Simulation summary

crystal & space group & system & functional & calculated bandgap energy [eV] \\
\hline
ZrAuCu$_4$ & F$\bar{4}$3m, No. 216 & (111) biaxial strain, ε = -1.6% & DFT-r2SCAN & 0.00 \\